DFT results

otherwise hydrogen-terminated Si(110) surface, reaction GeH3SiH3(g) → GeH3* + SiH3* (dissociative adsorption) at two bonded surface atoms (bare Si and bare Si), periodic cell with a 1.25 nm² cross section
functional: transition-state theory on HSE06-D3(BJ)//r²SCAN+rVV10
remark: r2SCAN+rVV10 missed its lab check on barriers; a lower path may exist
log10 of the gas-surface reaction rate per available site (s⁻¹) at a reactant partial pressure of 1 Torr and 400 °C: 1.0
log10 of the gas-surface reaction rate per available site (s⁻¹) at a reactant partial pressure of 1 Torr and 600 °C: 1.1
log10 of the gas-surface reaction rate per available site (s⁻¹) at a reactant partial pressure of 1 Torr and 800 °C: 1.2
log10 of the gas-surface reaction rate per available site (s⁻¹) at a reactant partial pressure of 1 Torr and 1000 °C: 1.3
log10(k/s⁻¹) from the adsorbed state at 400 °C: 7.4
log10(k/s⁻¹) from the adsorbed state at 600 °C: 8.5

α-cristobalite SiO$_{2}$(101) surface with a single-silanol density of 4.9 nm⁻², reaction O-HfCl3* + Me2NNH2 → O-HfCl2(NHNMe2)* + HCl (co-reactant's ligand exchange; following O-H* + HfCl4 → O-HfCl3* + HCl; the grafted Hf is bonded to one O and one OH of the surface), 1.63 nm² slab cell
functional: transition-state theory on rev-vdW-DF2//r²SCAN+rVV10
remark: r2SCAN+rVV10 missed its lab check on barriers; a barrierless path may exist; a lower path may exist; the products lie above the transition state; the saddle may be that of another motion
log10 of the rate in s⁻¹ per unoccupied site for gas-phase reactant at 1 Torr crossing the barrier at 100 °C: 2.8
log10 of the rate in s⁻¹ per unoccupied site for gas-phase reactant at 1 Torr crossing the barrier at 200 °C: 2.5
log10 of the rate in s⁻¹ per unoccupied site for gas-phase reactant at 1 Torr crossing the barrier at 300 °C: 2.3
log10 of the rate in s⁻¹ per unoccupied site for gas-phase reactant at 1 Torr crossing the barrier at 400 °C: 2.2
log10(k/s⁻¹) from the adsorbed state at 100 °C: 3.0
log10(k/s⁻¹) from the adsorbed state at 200 °C: 5.4

hydrogen-passivated silicon (001) surface with 2×1 periodicity, reaction SiCl2(g) + H* → SiHCl2* (insertion in a surface bond) at a surface Ge atom next to Si, 2.36 nm² slab cell
functional: transition-state theory on ωB97M-V//r²SCAN+rVV10
remark: not checked against measurements
log10 of the rate in s⁻¹ per unoccupied site for gas-phase reactant at 1 Torr crossing the barrier at 400 °C: -1.3
log10 of the rate in s⁻¹ per unoccupied site for gas-phase reactant at 1 Torr crossing the barrier at 600 °C: -0.6
log10 of the rate in s⁻¹ per unoccupied site for gas-phase reactant at 1 Torr crossing the barrier at 800 °C: -0.1
log10 of the rate in s⁻¹ per unoccupied site for gas-phase reactant at 1 Torr crossing the barrier at 1000 °C: 0.3
log10(k/s⁻¹) from the adsorbed state at 400 °C: 6.7
log10(k/s⁻¹) from the adsorbed state at 600 °C: 8.1